r²SCAN+rVV10 run on α-cristobalite SiO2(101) with 4.9 Q³ silanols/nm², Cl atom (in C6H18ClSb2Si2; bonded to Sb) of the adsorbed product of the step O-SbCl2* + Sb(SiMe3)3 → O-SbCl(Sb(SiMe3)2)* + SiMe3Cl (earlier: SbCl3 binds at O-H and loses Cl as HCl), at a coverage of 0.61/nm² (remark: the product may have lower forms) finished: internuclear distance of the chlorine-antimony bond = 2.44 Å, vertical position with respect to the top non-H surface atom prior to adsorption = 2.2 Å